Simulation summary

With r²SCAN on HSE06 geometries, we obtain for the (Sn_Hf + Ta_Hf) complex in m-hafnium oxide (charge 0, spin 1/2, about C1 symmetry, nucleus: O with 3 Hf at 2.10 to 2.21 Å and 1 Sn at 2.36 Å, 2.36 Å from the atom with the most spin) (remark: this charge is never the stable one) a quadrupole coupling eQVzz/h of ¹⁷O of -1.50 MHz and a net spin on the atom (in its Voronoi cell) of 0.058 electrons.

Calculations on the (Si_Al + Si_Al) complex in α-alumina (charge +1, spin 1/2, about C1 symmetry, nucleus: O with 3 Al at 1.81 to 1.91 Å, 2.29 Å from the atom with the most spin) with r²SCAN on HSE06 geometries (remark: this charge is never the stable one) yield a quadrupole coupling eQVzz/h of ¹⁷O of 2.22 MHz and a net spin on the atom (in its Voronoi cell) of 0.091 electrons.